[PBE0@PBE] IrRuNa4O6 (C2, no. 5), at 4 GPa: largest on-site spin moment = 1.510 μB